Calculated properties

aqueous cleavage of the Al-O bond of [Al(OH)3-OSi(OH)3]⁻ (a cluster model of a silicate of Al) by H2O2 (keeping its O-O bond), with 3 extra explicit water molecules and 1 M etchant, route where the new group first attaches to the metal / LC-ωPBE-D3(BJ)/SMD//B3LYP-D4 (remark: this method missed its lab check; in ωB97M-V/SMD it lies below a neighboring minimum, so is no barrier from that side; includes the metal's uptake of water; the metal may hold too few waters; forms with a further bridge, which can be much lower, were left out) / Gibbs energy of the third transition state relative to the separated reactants (Al-O breaks, 25 °C): 56.6 kJ/mol
In$_2$O$_3$ with an amorphous structure, O atom (bonded to 4 In at 2.22 to 2.47 Å), melt-quench model no. 4, without defects / LAK on r2SCAN geometries (remark: such values missed their lab check; a learned potential made the glass) / quadrupole coupling C_Q of ¹⁷O: -2.53 MHz
Si$_3$Ge (P-4m2) with a substitutional In concentration of 7.5×10²⁰/cm³ (2.08% of Si lattice sites), ordered alloy, periodic array of neutral dopants, site beside 2 Si and 2 Ge, at the undoped r2SCAN lattice, site symmetry mm2, no spin-orbit coupling / LAK on r2SCAN geometries (remark: not checked against measurements; another form is close in energy, and other methods may prefer it) / energy of the conduction valley at 0.33 of the way from Γ to Z relative to the band edge (undoped host): 0.156 eV / change on doping in the energy of the conduction valley at 0.33 of the way from Γ to Z relative to the band edge: 0.010 eV
a-In–Ga–Zn–O with cation ratio In:Ga:Zn = 1:3:2, O atom (bonded to 2 Ga and 1 Zn at 1.83 to 1.93 Å), melt-quench model no. 2, without defects / LAK on r2SCAN geometries (remark: such values missed their lab check; a learned potential made the glass) / quadrupole coupling C_Q of ¹⁷O: 4.71 MHz
gaseous ZnH(tBu) / PBE0-D3(BJ) / dipole moment: 0.41 D / HOMO energy: -6.60 eV / theoretical HOMO-LUMO gap: 6.14 eV / zero-point energy: 332.1 kJ/mol / standard entropy at 298 K: 343 J/(mol K) / harmonic wavenumber of the strongest infrared band: 1911 cm-1
clean Ru(0001) surface, inhibitor layer of pinacolborane (bound by HBpin → BC6H12O2* + ½ H2), 1.57 nm² periodic slab, molecular surface concentration 0.6 nm⁻² / r2SCAN+rVV10 / work function: 4.18 eV
cristobalite-like GeSe$_2$ in I-42d, interstitial fluorine atom (F$_{\mathrm{i}}$) / DD-RSH-CAM / distance from the F atom to its nearest neighbour, Ge (charge +1): 1.74 Å / distance from the F atom to its nearest neighbour, Ge (charge -1): 1.82 Å
clean Cu(111) surface, surface Cu atom (bonded to 9 Cu, and to Br and Sn of the adsorbate; level with the adsorbate-free surface's top heavy atom; one of 2 alike) beside reacted SnBr4 (split into Br2Sn (on Cu) and 2 × Br (on Cu)), adsorbate coverage of 1.14 per nm² / RPBE ΔSCF on r2SCAN+rVV10 geometries (remark: its lab check passed, but had no case like this; other products may be lower) / core-level Cu 2p3/2 binding energy (from the Fermi level, calibrated to one measured line): 932.78 eV / core-level Cu 2p3/2 binding-energy shift (relative to the substrate's own line): -0.03 eV
gaseous GaF3, name: gallium trifluoride / ωB97M-V//ωB97X-D3(BJ) (remark: not checked against measurements; unsure, as CCSD(T) disagrees) / adiabatic ionization energy: 13.82 eV
α-quartz GeO$_2$, interstitial hydrogen atom (H$_{\mathrm{i}}$) / HSE06 (remark: not checked against measurements) / highest stable charge: 1 e / lowest stable charge: -1 e
BN in F-43m, titanium replacing boron (Ti$_{\mathrm{B}}$), charge +1, atom: B with 4 N at 1.53 to 1.57 Å, 2.6 Å from the defect / r2SCAN ΔSCF (remark: such values missed their lab check, which had only other elements) / core-level B 1s binding-energy shift (relative to the perfect crystal): 0.80 eV / initial-state part of the B 1s shift (relative to the perfect crystal): 0.83 eV / final-state (screening) part of the B 1s shift (relative to the perfect crystal): -0.03 eV
zinc-blende GaSb, indium replacing gallium (In$_{\mathrm{Ga}}$), uncharged defects at 1E20/cm3, 300 K, relaxation-time approx. / r2SCAN + T-matrix and Boltzmann transport (remark: this method missed its lab check) / phonon frequency (below which 50% of the heat is carried): 1.1 THz / phonon mean free path (below which 50% of the heat is carried): 560 nm